With DFT (r2SCAN), we obtain for RuCd2 [P4/mmm] a magnetization M of 0.2 μ_B/atom.
With DFT (r2SCAN), we obtain for LaFe₂Ga₂ intermetallic [I4/mmm, no. 139] a magnetization M of 1.0 μ_B/atom.
Calculations on Cu₂NiCo intermetallic [P4/mmm, no. 123] with DFT (LDA) yield a magnetization M of 0.5 μ_B/atom.
With DFT (PBEsol), we obtain for Rb₂MnI₄ (rubidium manganese iodide) [I4/mmm, no. 139] (under biaxial strain of -0.75% in the (001) plane) a magnetization M of 0.0 μ_B/atom.
With DFT (PBEsol), we obtain for CaMn₃O₆ (calcium manganese oxide) [R3, no. 146] a magnetization M of 0.1 μ_B/atom.
Calculations on L12 GeMn₃ [Pm3̄m, no. 221] (under biaxial strain of +2% in the (001) plane) with optB86b-vdW yield a magnetization M of 1.3 μ_B/atom. In the lab, unstrained GeMn3 (D0_22, I4/mmm) shows a saturation moment per atom of 0.23 μB (298 K, composition Mn3.4Ge).
Calculations on FeNbVO₆ (iron niobium vanadium oxide) [P1, no. 1] with BEEF-vdW yield a magnetization M of 0.4 μ_B/atom.
With hybrid DFT (HSE06), we obtain for YCo₃B₂ (yttrium cobalt boride) [P6/mmm, no. 191] (lattice parameters set to ScCo₃B₂ values) (remark: doubtful) a magnetization M of 0.2 μ_B/atom.